Calculated properties

Within r2SCAN+rVV10, one HF molecule in carbon-bridged OSG (SiCOH) with bridging CH2:O = 1:3 (model Si32C16O48H32) (at the transition state in one cell's bottleneck window, ringed by 7 silicon, 1 carbon and 6 oxygen atoms, centered 2 Å from the nearest atom of the unperturbed matrix, closest approach 1.45 Å between hydrogen and oxygen) (remark: the glass is a bond-switching model) is found to have a highest harmonic eigenfrequency of the guest with the glass immobilised of 3270 1/cm, a 2nd highest harmonic vibrational wavenumber of the guest in the rigid glass of 940 1/cm, a 3rd largest harmonic wavenumber of the guest species with the host immobilized of 740 1/cm, a 4th highest harmonic vibrational wavenumber of the guest in the rigid glass of 370 1/cm and a 5th highest harmonic vibrational wavenumber of the guest in the rigid glass of 200 1/cm.